Calculated properties

## thermal ALD of Mo on Mo(321) using MoCl4 and H2O, doses: 10 Pa for 2 s then 100 Pa for 10 s, with 5 s purges
a mean-field microkinetic model on rev-vdW-DF2 (worse than guessing on published processes) results
remark: this model missed its lab check; every site acts as a step edge in the model; saturation is unsure, as dense layers rebuild the surface; etching; that may be false, as this functional puts deposition too far uphill
net Mo growth per cycle at 400 °C: -4.3 atoms/nm²